Simulation summary

At the level of a mean-field microkinetic model on r2SCAN+rVV10//rev-vdW-DF2 (worse than guessing on published processes), thermal ALD of Ni2Al3 on Al-terminated Ni2Al3(10-11) from Ni(EtCp)2, then Al(CH3CH(CH2)CH3)3 (doses: 10 Pa for 2 s then 100 Pa for 10 s, with 5 s purges) (remark: this model missed its lab check; the model has no sink for the precursor's carbon, so any that stays limits growth; the cycles deposit an excess of the co-reactant's metal, with solid C favoured; the co-reactant alone keeps depositing its own metal; not yet steady) shows a net Al growth per cycle (400 °C) of 6000 atoms/nm² and a net Ni growth per cycle (400 °C) of 0.00 atoms/nm².
According to a mean-field microkinetic model on optB88-vdW//rev-vdW-DF2 (worse than guessing on published processes), thermal ALD of CuAl2 on Al/Cu-terminated θ-CuAl2(101) from [Cu(iPr-amd)]2, then AlI3, then H2 (doses: 10 Pa for 2 s then 100 Pa for 10 s then 100 Pa for 10 s, with 5 s purges, iPr-amd: N,N'-diisopropylacetamidinate) (remark: this model missed its lab check; growth from the precursor alone may be false; the precursor already loosens a ligand as it lands; the model has no sink for the precursor's carbon, so any that stays limits growth; saturation is unsure, as dense layers rebuild the surface; unlimited, CVD-like growth from an endless supply of gas, off the film's composition) has a net Al growth per cycle (400 °C) of 0.00 atoms/nm² and a net Cu growth per cycle (400 °C) of 1.9 atoms/nm².